Calculations on an Ir$_{\mathrm{In}}$ center in c-In$_2$O$_3$ (charge +1, spin 1/2, on the In site with 6 O at a mean 2.18 Å, about Ci symmetry, nucleus: In with 6 O at 2.13 to 2.24 Å, 3.35 Å from the atom with the most spin, mean of 2 alike) with HSE06 hybrid DFT (remark: the isotropic part lacks core polarization) yield a principal ¹¹⁵In hyperfine coupling constant of smallest magnitude of -15.2 MHz, an A(¹¹⁵In) principal value (second largest in magnitude) of -16.1 MHz and a principal ¹¹⁵In hyperfine coupling constant of largest magnitude of -16.2 MHz.